formula; symmetry; case; method; remark; result
tetragonal PdNbZr2; P4/mmm; neutral Nb antisite on the Pd site (Nb_Pd), simulation box of 32 atoms; r2SCAN meta-GGA; -; density of states within about 0.4 eV of the Fermi level 0.963 states/eV per atom
tetragonal Zn4Ca2GeSi3; P-4m2; neutral Zn monovacancy (V_Zn) (site 1 of 3), vs. pure elements, 30 atoms/cell; MS-PBEl; doubtful: it includes the strain energy of another functional's geometry; formation energy 1.0 eV
trigonal InCu2LaO4; P-3m1; (11-20)-oriented surface, slab thickness = 7.2 Å; HSE06 hybrid DFT; -; surface energy 0.5 J/m2
Sr4Cd2Bi3Sb; Cm; -; DFT (PBEsol); -; formation energy -0.8 eV/atom
rhombohedral Ir2K3O6; R-3; -; DFT (PBEsol); -; calculated gap between filled and empty levels 0.037 eV
monoclinic PtTiSn2S4Te4; Cm; -; r2SCAN meta-GGA; -; "density 5.782 g/cm³; mean distance to the nearest neighbour 2.546 Å; lattice constant a 13.22 Å; lattice constant b 7.990 Å; lattice constant c 7.274 Å; β of the conventional cell 123.2 °"
monoclinic Se2S; C2; I atom occupying a S lattice site (I_S), on 1 of 18 sublattice sites; rVV10; doubtful: it relaxed to a cell whose proportions differ from the given one's by over 8%; "calculated widest gap near the Fermi level 0.771 eV; calculated gap between filled and empty levels 0.000 eV"
In2Al2NP3; P3m1; -; CHGNet 0.3.0 (machine-learned potential); -; volume 21 Å³/atom
SrAg2Al2; Cmme; Ge substituting for Al (4-fold site), 1 in 12; r2SCAN meta-GGA; -; "lattice constant a 6.327 Å; lattice constant b 6.326 Å; lattice constant c 10.98 Å; mean distance from the doped site to its 4 nearest neighbours 2.695 Å; change in volume per atom -0.037 %"
SrNi4O8; R-3m; Ir substituting for Ni (site 1 of 2), 1 in 8; PBEsol+DMFT; -; "largest lasting moment of a d shell in the paramagnet 1.709 μB; largest instantaneous moment of a d shell 1.797 μB"
cubic MgNaRb2F6; Fm-3m; Li atom occupying a Mg lattice site (Li_Mg), on 1 of 4 sublattice sites; PET-OMAD-S (machine-learned potential); -; substitution energy 6.0 eV
zircon VScO4; -; Re atom occupying a Sc lattice site (Re_Sc), on 1 of 6 sublattice sites; r2SCAN meta-GGA; doubtful: differences from other cells or methods may come from unequal k-meshes, smearings or other settings; largest spin moment on one atom 1.348 μB